We ran PBEsol ΔSCF on HSE06 geometries on a C atom (bonded to 4 Si at 1.79 to 1.86 Å; 2.8 Å from the defect's centre; 1.6 Å into the 4H-SiC from the interface at the Si face (0001) of 4H-SiC) at interstitial H (charge 0; spin moment 1 μB; 1.2 Å into the amorphous SiO2 from the interface at the Si face (0001) of 4H-SiC) in a stack of 4H-SiC slab with SiO2-covered polar surfaces (remark: atoms' shifts narrowly missed their lab check; one small model of the interface; the mean of any spin-split line) and found that its core-level C 1s binding-energy shift (relative to the mean line inside the 4H-SiC without the defect) is -0.67 eV. When interstitial C in a stack of monoclinic HfO2(010) between TiN(001) electrodes with 7.5 extra O per nm² (0.7 Å from the electrode's outer plane at interface 1, 9.4×10¹³ per cm²) is calculated with HSE06 (remark: one site in one model; not checked against measurements), the formation energy at the electrode's Fermi level (against graphite) is 1.56 eV.